With r²SCAN, we obtain for the strontium vanadium ruthenium arsenide SrVRuAs2 in I-4m2 a field gradient Vzz (As) of 5.58 ×10²¹ V/m², a field gradient's asymmetry (As) of 0.56, a quadrupole coupling size (As) of 42.0 MHz and a highest NQR line (As) of 22.1 MHz.

Calculations on the strontium yttrium iridium oxide SrYIrO6 in P-31c with r²SCAN yield a field gradient Vzz (Sr) of -0.83 ×10²¹ V/m², a field gradient's asymmetry (Sr) of 0.00, a quadrupole coupling size (Sr) of 6.12 MHz, a highest NQR line (Sr) of 1.02 MHz, a field gradient Vzz (Y) of 6.06 ×10²¹ V/m² and a field gradient's asymmetry (Y) of 0.00.